* gas-phase ion-pair formation e⁻ + HfCp2Me2 → HfCp2Me⁺ + CH3⁻ + e⁻: r2SCAN-D4//ωB97X-D3(BJ) (remark: not checked against measurements) thermochemical threshold at 0 K 8.50 eV
* gaseous borazine: ωB97X-D3(BJ) Hirshfeld group charge of each BH 0.14 e, Hirshfeld group charge of each NH -0.14 e
* a-In–Ga–Zn–O with cation ratio In:Ga:Zn = 2:1:2, O atom (bonded to 2 Ga and 2 Zn at 1.91 to 2.09 Å), defect-free, quenched sample 1: LAK on r2SCAN geometries (remark: such values missed their lab check; a learned potential made the glass) ¹⁷O quadrupole coupling constant (C_Q) -2.80 MHz
* amorphous SiO2 with 4.1 OH per nm², reaction O-[C5H15N2Si]* + HfCl4 → O-HfCl3* + [C5H15N2Si]Cl at a full inhibitor layer of tris(dimethylamino)(methyl)silane (bound by SiMe(NMe2)3 + H* → SiC5H15N2* + C2H7N; 1.4 per nm²), 1.45 nm² cell, gas at 10 Pa: transition-state theory on optB88-vdW//r2SCAN+rVV10 (remark: not checked against measurements; an unconfirmed saddle; one patch of a glass that a learned potential made; other bonds change too; the slab has a lower form; with estimated vibrations) log10 of the site-normalised net rate (s⁻¹) at 150 °C, parallel reactions not considered -8.6, log10 of the site-normalised net rate (s⁻¹) at 250 °C, parallel reactions not considered -7.0, log10 of the site-normalised net rate (s⁻¹) at 350 °C, parallel reactions not considered -5.9
* Zn-doped monoclinic HfO<sub>2</sub> (P21/c) with Zn on 9.38% of cation sites and charge-compensating vacancies on 4.69% of O sites, stress-free, one quasi-random Hf29Zn3O61 cell: PBEsol mean static k value at fixed strain 17.9, lowest eigenvalue of the clamped static dielectric tensor 15.7, intermediate principal value of the clamped static dielectric tensor 18.9, largest principal static dielectric constant at fixed strain 19.1
* bare (110) face of RuAl, F atom (bonded to Al and 2 Ru of the surface) of reacted NF3 (split into N (on Al and Ru) and 3 × F (on Al and Ru)), coverage 1.00 per nm²: r2SCAN ΔSCF on r2SCAN+rVV10 geometries (remark: its lab check passed, but had no case like this; other products may be lower) E<sub>B</sub>(F 1s) (E<sub>F</sub> = 0, calibrated to one experimental line) 684.38 eV
* substitutional W at the Ti site 1.1 Å below the Si/Ti-terminated Ti<sub>5</sub>Si<sub>3</sub>(0001) surface: BEEF-vdW on rescaled rev-vdW-DF2 geometries (remark: the same calculation in rev-vdW-DF2 missed its lab check on pure metals; reference state: not fully relaxed) energy change on moving the impurity to this site from an equivalent site 3.8 Å below the surface 0.05 eV
* Pt (Fm-3m), (557) surface, unreconstructed, vicinal to (111): RPBE on rescaled PBEsol geometries (remark: not checked against measurements) electron work function 5.47 eV [experimental value: Pt (Fm-3m): work function = 5.65 eV (thermionic)]
* B-Ta2O5 (C2/c), interstitial Ru: r²SCAN ruthenium Bader net charge at a total defect charge of +6 2.25 e, ruthenium Bader net charge at a total defect charge of +5 2.13 e, ruthenium Bader net charge at a total defect charge of +4 1.85 e, ruthenium Bader net charge at a total defect charge of +3 1.54 e, ruthenium Bader net charge at a total defect charge of +2 1.22 e, ruthenium Bader net charge at a total defect charge of 0 0.68 e
* zinc-doped tetragonal Hf<sub>0.5</sub>Zr<sub>0.5</sub>O<sub>2</sub> (space group P42/nmc) with Zn on 6.25% of its cation sites and compensating vacancies on 3.12% of its O sites, stress-free, one quasi-random Hf15Zr15Zn2O62 cell: LDA (remark: not checked against measurements) shortest pseudocubic lattice parameter 5.018 Å, intermediate pseudocubic lattice parameter 5.025 Å, length of the longest pseudocubic cell edge 5.091 Å
* an isolated pair of neutral Ca and Pd atoms, lowest electronic state found, relative to the separate atoms: scalar-relativistic LDA (remark: not checked against measurements) V(r = 0.25 Å) 9549.4 eV, V(r = 0.3 Å) 6367.3 eV, V(r = 0.35 Å) 4295.8 eV, V(r = 0.4 Å) 2996.0 eV, V(r = 0.45 Å) 2159.3 eV, V(r = 0.5 Å) 1595.6 eV
* asymmetric 46.8° grain boundary (1 -12 8)/(14 -3 2) (Σ19) in L12 Al3Sc: LAK + Landauer transport (remark: the same calculation in r2SCAN missed its lab check on pure metals' clean boundaries) RA 1.73 fΩ m², average reflection probability R for electrons incident from the (1 -12 8) grain 49.7 %, average reflection probability R for electrons incident from the (14 -3 2) grain 50.1 %, conductance per area from the Landauer formula 0.2887 ×10¹⁵ S/m²
* clean Mo(110) compared with amorphous SiO<sub>2</sub> with an OH density of 4.1 nm⁻², initial uptake of dichlorobis(cyclopentadienyl)hafnium with no inhibitor, precursor at 10 Pa: transition-state theory on optB88-vdW//r2SCAN+rVV10 (no better than guessing on published processes) (remark: r2SCAN+rVV10 missed its lab check on sticking probabilities; first steps on ideal surfaces, not a film's selectivity; one patch of a glass that a learned potential made; the limits are for a further step that takes 1 s or no time; the reference surface relaxed to a lower form; the slab has a lower form; this approach missed its lab check on selectivity; uptake on Mo(110) may be too high; uptake on SiO2 may be too low) minimum log10 ratio of the uptake rate on Mo(110) to that on SiO<sub>2</sub> at 150 °C 0.0, upper bound of log_10(r_Mo(110)/r_SiO<sub>2</sub>), r = uptake rate, at 150 °C 1.1
* bond cleavage in gaseous SnF(NH<sub>2</sub>)<sub>2</sub>⁻ yielding Sn(NH<sub>2</sub>)<sub>2</sub>⁻ and a neutral F atom: ωB97M-V//ωB97X-D3(BJ) (remark: not checked against measurements) E<sub>diss</sub> at 0 K 5.65 eV
* a-Si<sub>3</sub>N<sub>4</sub> slab terminated by NH<sub>2</sub> (4.3 nm⁻²) and NH (4.3 nm⁻²), H2O adsorbed on a full inhibitor layer of benzotriazole (bound by benzotriazole + NH2* → C6H4N3* + NH3; 3.4 per nm²), 1.16 nm² cell: transition-state theory on r2SCAN+rVV10 (remark: this method missed its lab check on layers' densities and losses; one patch of a glass that a learned potential made; the slab has a lower form) Arrhenius activation energy of molecular desorption at 250 °C 0.53 eV, log10 A (s⁻¹), molecular desorption, 250 °C 15.7, log10 of the rate coefficient for molecular desorption in s⁻¹ at 150 °C 9.3, log10 of the rate coefficient for molecular desorption in s⁻¹ at 250 °C 10.6, log10 of the rate coefficient for molecular desorption in s⁻¹ at 350 °C 11.4, log10 of the rate coefficient for molecular desorption in s⁻¹ at 450 °C 12.0
* Mo(cyclo[CCHCHCHCH])(CO)2(NO) adsorbed on Mo(111): rev-vdW-DF2 shortest Mo(adsorbate)–Mo(surface) bond length 2.76 Å, minimum bond length from adsorbed-species carbon to surface molybdenum 2.16 Å, minimum bond length from adsorbed-species oxygen to surface molybdenum 2.07 Å, minimum bond length from adsorbed-species nitrogen to surface molybdenum 2.02 Å, d<sub>max</sub>(Mo-C) within the adsorbate 2.40 Å, longest C-C bond length in the adsorbate 1.46 Å